First-principles data

Calculations on trigonal ordered InSe0.25S0.75 (P-3m1) (P-3m1 order with 17% unlike pairs) with HSE06@PBE yield a calculated bandgap of 1.38 eV.
Calculations on orthorhombic TaWSi4 (Cmmm) (-2.25% uniaxial strain along [001], other dimensions held) with LDA yield a calculated bandgap of 0.00 eV.
With PBE, we obtain for rhombohedral yttrium orthoaluminate (R-3c) a calculated bandgap of 5.12 eV.
Calculations on rhombohedral Ta3WC4 (R-3m) (at 10 GPa) with PBEsol yield a calculated bandgap of 0.00 eV.
Calculations on monoclinic Ga2AlP3 (Cc) with MS2 yield a calculated bandgap of 1.92 eV.
With r²SCANh, we obtain for trigonal ordered HgS0.25Se0.75 (P3m1) (remark: doubtful: the k-mesh, or the interpolation on it, may be too coarse) a calculated bandgap of 0.25 eV.
With PBEsol, we obtain for tetragonal molybdenum monoboride (I41/amd) (+3% biaxial strain in the (100) plane, other dimensions held) a calculated bandgap of 0.00 eV. When unstrained MoB (α, I41/amd) is measured, the band gap is 0 eV (metallic, no gap).
With HSE06@PBE, we obtain for rock-salt cesium hydride a calculated bandgap of 3.13 eV. When CsH (Fm-3m) is measured, the band gap is 4.4 eV (at zero pressure).
Calculations on orthorhombic HfWO4 (Cmmm) (-2% uniaxial strain along [001]) with PBE yield a calculated bandgap of 0.00 eV.
With PBE, we obtain for tetragonal ordered In0.5Ga0.5Se (I4/mcm) (+1.6% uniaxial strain along [100]) a calculated bandgap of 0.23 eV.
Calculations on rhombohedral TiVSi (R3m) (at 12 GPa) with LDA yield a calculated bandgap of 0.00 eV.
Calculations on triclinic silver orthovanadate (P-1) (+3% biaxial strain in the (001) plane) with HSE06 yield a calculated bandgap of 2.14 eV.